Task: estimate the HSE12s result for SnCdGe2O6 [C2/c].
Answer: computed direct band gap 2.164 eV

Task: estimate the PET-OMat-S (machine-learned potential) result for YKTe4 [P4/nbm].
Answer: Hill-averaged shear modulus GH 14.83 GPa, E_Hill 37.28 GPa, C11 56.35 GPa, C12 32.46 GPa, C13 10.29 GPa and C33 31.49 GPa

Task: estimate the TASK result for Zr4SnSe5Te5 [P3m1].
Answer: DOS within ~0.4 eV of EF 0.118 states/eV per atom

Task: estimate the DFT (PBEsol) result for neutral Zr on the Ti site (site 1 of 3) in NbTi3Zr2N6 [Pm] (24-atom cell).
Answer: DOS within ~0.4 eV of EF 0.366 states/eV per atom

Q: What does HISS give for the (010) surface of Cd4HgSeTe4 [Cm] (6.8 Å film)?
A: The computed direct band gap is 2.277 eV.

Q: What does DFT-LDA give for the (010) surface plane of TiRb2F5 [Immm] (6.3 Å film)?
A: The E_vac − EF is 2.18 eV.

When undoped SnHgCu2Se4 (stannite, I-42m) is measured, the band gap is 0.17 eV (300 K, direct).
Q: What does HSE06 hybrid DFT give for an Al-on-Sn substitution in stannite-type SnHgCu2Se4 (1 in 4)?
A: The computed maximum bandgap in the neighbourhood of the Fermi energy is 0.515 eV and the computed energy separation between the highest filled and lowest empty states is 0.000 eV.

Task: estimate the HSE06 hybrid DFT result for a N-on-B substitution in ZnPt9La3B2 [P-3m1] (1 in 4).
Answer: DOS within ~0.4 eV of EF 0.175 states/eV per atom

Q: What does DFT (PBEsol) give for the (110) surface plane of Ni2PtCoFe2 [P4mm] (7.3 Å film)?
A: The mean nearest-neighbor separation is 2.425 Å, the slab thickness between the outermost nuclei is 5.692 Å and the smallest interatomic separation is 2.380 Å.

Q: What does DFT (PBEsol) give for the (010) surface plane of AgSbSe [Pnma] (6.4 Å film)?
A: The computed direct band gap is 0.685 eV.

Task: estimate the HSE06 hybrid DFT result for Ca3Zr3Te3SO17 [P1].
Answer: computed maximum bandgap in the neighbourhood of the Fermi energy 3.280 eV and computed energy separation between the highest filled and lowest empty states 3.280 eV

Task: estimate the PET-MAD-S 1.6 (machine-learned potential) result for the (110) surface plane of RhLa3Se2 [I4/mmm] (12.1 Å film).
Answer: surface energy γ 0.63 J m⁻²

Task: estimate the v2-sregTM result for PdCrAs [Pnma].
Answer: net spin moment 1.01 μB/atom

Task: estimate the r2SCAN meta-GGA result for the neutral Pd vacancy (next to 4 As) in NiPd3Zr3As4 [Pm] (33-atom cell).
Answer: avg. 1NN radial relaxation around the defect (+ outward, − inward) -0.085 Å and maximum host-atom displacement 0.125 Å

Task: estimate the r2SCAN meta-GGA result for the (11-20) surface plane of Li2KAsBr6 [R-3] (13.4 Å film).
Answer: ionization potential 6.95 eV

Q: What does DFT (PBEsol) give for magnesium germanium nitride (MgGeN2) [P21/c]?
A: The volume per atom is 12.4 Å³ per atom.

Task: estimate the DFT (PBEsol) result for a Cr-on-Ti substitution in LiNbO3-type zinc metatitanate (1 in 8).
Answer: substitutional energy 4.14 eV

Task: estimate the DFT-LDA result for a Hg-on-Al substitution in AlAg2KF6 [R-3] (1 in 4).
Answer: cell spin magnetic moment 1 μB and maximum spin magnetic moment on a single atom 0.152 μB

Task: estimate the HSE06 hybrid DFT result for the (100) surface plane of AuY [Cmcm] (5.5 Å film).
Answer: E_vac − EF 3.39 eV

Task: estimate the r2SCAN meta-GGA result for B substituting for Si in In2Si2O7 [C2/m] (1 in 8).
Answer: cell spin magnetic moment 1 μB and maximum spin magnetic moment on a single atom 0.557 μB

Task: estimate the DFT (PBEsol) result for Pd5Co3 [P4/mmm].
Answer: a-axis lattice constant 2.669 Å and unit-cell edge length c 14.78 Å

Q: What does r2SCAN meta-GGA give for a slab model of the (001) surface of Ni3GeSi2 (about 8 Å thick ({101} on the underlying tetragonal axes))?
A: The DOS within ~0.2 eV of EF is 0.439 states/eV per atom.

Task: estimate the DFT (PBEsol) result for a S-on-C substitution in AlTi2C MAX phase [P63/mmc] (1 in 8).
Answer: substitutional energy -0.18 eV

Q: What does DFT (PBEsol) give for a Ti-on-Cr substitution in Au2Pd3Cr [P2/m] (1 in 4)?
A: The substitutional energy is -2.46 eV.